First-principles data

formula	system	functional	remark	quadrupole coupling C_Q of ⁶⁷Zn [MHz]	field-gradient asymmetry η
non-crystalline In–Ga–Zn oxide with [In]:[Ga]:[Zn] = 4:2:3	Zn atom (bonded to 4 O at 1.91 to 2.00 Å) (the higher in coupling of 2 such), defect-free, melt-quenched sample 3	r2SCAN	such values missed their lab check; a learned potential made the glass	18.1	0.06